DFT results

According to HSE12, the (11-20) surface of FrLuS2 (space group P63/mmc) (6.0 Å film) has an ionisation energy of 4.4 eV.

According to r2SCAN+rVV10, a (010)-oriented CuMnBiSe3 surface (space group P2_1/m) (film thickness 7.9 Å) (remark: not the ground state) has an ionisation energy of 5.2 eV.